{"formula": "CuNaKCl₃", "sg": "Cmcm", "xc": "r2SCAN", "average Bader volume of K [Å^3]": 21.3, "average Bader volume of Na [Å^3]": 8.8, "average Bader volume of Cu [Å^3]": 14.6, "average Bader volume of Cl [Å^3]": 32.2}
{"formula": "Sr3LaNi2O8", "sg": "Amm2", "xc": "r²SCAN+U", "C11 [GPa]": 234, "C12 [GPa]": 86.5, "C13 [GPa]": 78.1, "C22 [GPa]": 234, "C23 [GPa]": 78.1, "C33 [GPa]": 253}
{"formula": "Zn₁₅Rh", "sg": "P6̄m2", "xc": "r2SCAN", "optical absorption per unit volume of a small spherical particle in water between 400 and 700 nm [μm²/μm³]": 8.9, "optical absorption per unit volume of a small spherical particle in water between 700 and 1350 nm [μm²/μm³]": 3.8}
{"formula": "Al₃Pd₂RhZr₃", "sg": "P6̄2m", "xc": "r2SCAN", "per-atom electron population of the occupied Al(3p) states": 2.3, "occupied Al 3p band center relative to the Fermi level [eV]": -2.81}
{"formula": "Pu₂SrCs₂O₇", "sg": "Aem2", "xc": "r²SCAN+U", "abs(C_Q) for Sr [MHz]": 38.2, "maximum strontium nuclear quadrupole resonance (NQR) frequency [MHz]": 6.33}
{"formula": "ZrYGe₄", "sg": "Amm2", "xc": "r2SCAN", "electric field gradient V_zz at Y [×10²¹ V/m²]": -1.78, "electric field gradient asymmetry η at the yttrium nucleus": 0.81, "electric field gradient V_zz at Zr [×10²¹ V/m²]": 1.78, "electric field gradient asymmetry η at the zirconium nucleus": 0.51, "abs(C_Q) for Zr [MHz]": 7.56, "maximum zirconium nuclear quadrupole resonance (NQR) frequency [MHz]": 2.17}
{"formula": "GaZnLa₄O", "sg": "Cmcm", "xc": "r2SCAN", "energy width ΔE of the hyperbolic window [eV]": 0.00, "absorptive part ε_2 of the interband dielectric function averaged from 800 to 2500 nm": 31}
{"formula": "In₆Co₄Y", "sg": "C2", "xc": "r2SCAN", "atomic volume [Å^3/atom]": 20}
{"formula": "PdY₄PSe₂", "sg": "P2/m", "xc": "r2SCAN", "per-atom electron population of the occupied Se(4p) states": 4.6, "occupied Se 4p band center relative to the Fermi level [eV]": -4.59}
{"formula": "SrPt2Ge2", "sg": "P4/nmm", "xc": "r2SCAN", "density of electronic states at ε_F [per eV per atom]": 0.42}
{"formula": "In₃Cu₂Ca", "sg": "Cmcm", "xc": "r2SCAN", "3d-projected local density of states at the Fermi level per eV per calcium atom": 0.22, "3d-projected local density of states at the Fermi level per eV per copper atom": 0.063, "5s-projected local density of states at the Fermi level per eV per indium atom": 0.024, "5p-projected local density of states at the Fermi level per eV per indium atom": 0.23}
{"formula": "ReCs₂O₂S₂", "sg": "C2/c", "xc": "HSE06", "maximum magnitude of the atomic-sphere moment μ(Re) [μ_B]": 0.28}
{"formula": "Cu3GaSe4", "sg": "I-42m", "xc": "r2SCAN", "bulk elastic modulus [GPa]": 73}
{"formula": "Eu₅Li₂O₈", "sg": "C2/m", "xc": "r2SCAN", "total magnetic moment per atom [μB/atom]": 2.1}
{"formula": "Pt₇ScLa₂P₃", "sg": "I4̄m2", "xc": "HSE06", "calculated band gap [eV]": 0.0}
{"formula": "In4SeS5", "sg": "Pmmn", "xc": "r²SCAN+rVV10", "average Bader volume of In [Å^3]": 17.2, "average Bader volume of Se [Å^3]": 31.4, "average Bader volume of S [Å^3]": 28.6}
{"formula": "SnInLa₂", "sg": "Amm2", "xc": "r2SCAN", "abs(m_spin) on La (SOC) [μ_B]": 0.18, "spin contribution to the total magnetic moment with SOC [μB per formula unit]": 0.98}
{"formula": "MoRb₂Br₆", "sg": "Fm3̄m", "xc": "HSE06", "calculated E_g (direct) [eV]": 1.44}
{"formula": "Ti6Co2Ni", "sg": "Fmmm", "xc": "r2SCAN", "density of electronic states at ε_F [per eV per atom]": 0.71}
{"formula": "YMg2Ni2", "sg": "I4/mmm", "xc": "r2SCAN", "atomic volume [Å^3/atom]": 18}
{"formula": "In₃V₄Sc₂C₃", "sg": "C2/c", "xc": "r2SCAN", "minimum vanadium–carbon bond distance d_min [Å]": 2.02, "minimum scandium–carbon bond distance d_min [Å]": 2.28, "nearest-neighbour spacing d(In–In) [Å]": 2.89}
{"formula": "Y6PdSe5", "sg": "C2/m", "xc": "r2SCAN", "reflectance at a wavelength of 450 nm [%]": 21, "reflectance at a wavelength of 550 nm [%]": 36, "reflectance at a wavelength of 633 nm [%]": 53, "reflectance at a wavelength of 650 nm [%]": 54}
{"formula": "PtRh₃Sc₄", "sg": "R3̄m", "xc": "r2SCAN", "density of electronic states at ε_F [per eV per atom]": 0.54}
{"formula": "Tl2PbI2Cl2", "sg": "I4/mmm", "xc": "HSE06", "calculated band gap [eV]": 3.0}
{"formula": "NpHBr2", "sg": "P63/mmc", "xc": "r²SCAN+rVV10", "atomic volume [Å^3/atom]": 24}
{"formula": "AlTi₃Zr₂", "sg": "P6̄2c", "xc": "r2SCAN", "mean atoms-in-molecules (AIM) charge on Zr [e]": 0.52, "mean atoms-in-molecules (AIM) charge on Ti [e]": 0.06, "mean atoms-in-molecules (AIM) charge on Al [e]": -1.21}
{"formula": "Sn₂Al₂KRb", "sg": "P4mm", "xc": "r2SCAN", "reflectance at a wavelength of 450 nm [%]": 45, "reflectance at a wavelength of 550 nm [%]": 55, "reflectance at a wavelength of 633 nm [%]": 48, "reflectance at a wavelength of 650 nm [%]": 46}
{"formula": "SnFe₃Sc₂", "sg": "P6₃/mmc", "xc": "r2SCAN", "maximum ρλ over the transport axes [×10⁻¹⁶ Ω m²]": 54.6}
{"formula": "Mn₂CoSr₈N₈", "sg": "C2/m", "xc": "r2SCAN", "on-site magnetic moment m_Co [μ_B]": -1.63, "on-site magnetic moment m_Mn [μ_B]": 1.22}
{"formula": "Na6SrCl8", "sg": "Fm-3m", "xc": "r²SCAN+rVV10 shifted to the HSE06 gap", "direct absorption onset at α = 10 μm⁻¹ [eV]": 7.31, "optical absorption coefficient for vertical transitions at a wavelength of 589 nm [per μm]": 0.00, "ideal solar conversion efficiency of a 0.5 micron thick PV cell without phonon-assisted absorption [%]": 0.0}
{"formula": "C₇H₆ClFN₂S", "sg": "P1̄", "xc": "r²SCAN+rVV10", "electron effective mass [m_e]": 4.30}
{"formula": "NpNa₃Br₆", "sg": "P2₁/c", "xc": "r²SCAN+U", "minimum sodium–bromine bond distance d_min [Å]": 2.87, "minimum neptunium–bromine bond distance d_min [Å]": 2.88}